First-principles data

Crystal & System & Theory & Atomic spin population (Voronoi partitioning) [electrons] \\
\hline
zinc-blende SiC & Ag incorporated on the Si sublattice, 3C polytype, charge -1, spin 1, about C3v symmetry, nucleus: Si with 4 C at 1.82 to 1.89 Å, 1.82 Å from the atom with the most spin, mean of 3 alike & DD-PBE0 on HSE06 geometries & 0.002 \\
baddeleyite-type HfO$_{2}$ & Nb incorporated on the Hf sublattice complexed with Ba incorporated on the Hf sublattice, charge -2, spin 1/2, about C1 symmetry, nucleus: Ba with 7 O at 2.37 to 2.59 Å, part of the defect, 3.34 Å from the atom with the most spin & PBEsol on HSE06 geometries & 0.001 \\